O vacancy plus 2 H near the a-SiO₂/a-InGaZnO₄ heterointerface, model 2, within non-crystalline SiO₂, 0.5 Å from interface no. 2 by r2SCAN (remark: one site in one model; includes a wider rearrangement of the stack; not checked against measurements) → dissociation energy into 2 separate interstitial H atoms 5.0 Å into amorphous SiO₂ (positive if bound), Fermi level at the conduction band minimum of amorphous InGaZnO₄ 2.29 eV